Computed values

r²SCAN gives the neutral Be(i) defect in CsBe2BO3F2 (R32, #155) (36-atom cell, from the pure elements) (remark: doubtful: it includes the strain energy of another functional's geometry) a formation energy E_f of 3.39 eV. GGA-PBE predicts that TiMo3CN (Imm2, #44) has a volume per atom of 12.3 Å^3/atom.